rVV10 gives GaBNSb (R3m) a formation energy of 0.1 eV per atom.